DFT results

When a Ga atom (bonded to 5 O; 3.18 Å from the defect) at an O vacancy (charge +2; the missing O was bonded to 2 In and 1 Ga; nearest metals Ga at 2.4 Å, In at 2.5 Å, In at 2.5 Å, Ga at 3.0 Å and Zn at 3.1 Å) in InGaZnO4 in the amorphous phase is calculated with r2SCAN (remark: such values missed their lab check; a learned potential made the glass), the ⁷¹Ga quadrupolar coupling constant C_Q is 5.2 MHz and the ηQ is 0.46.